Calculated properties

Calculations on an O atom (bonded to 1 In, 1 Ga and 1 Zn; 3.19 Å from the defect) at interstitial H (charge -1; as H on metal; nearest metals In at 1.8 Å, In at 2.0 Å, Ga at 3.0 Å, Ga at 3.0 Å and In at 3.1 Å) in InGaZnO$_4$ (amorphous) with HSE06 on r2SCAN geometries (remark: such values missed their lab check; a learned potential made the glass; usually not the lowest form at this charge; includes a lasting rearrangement of the glass) yield an electric quadrupole coupling constant C_Q of the O-17 nucleus of 4.06 MHz.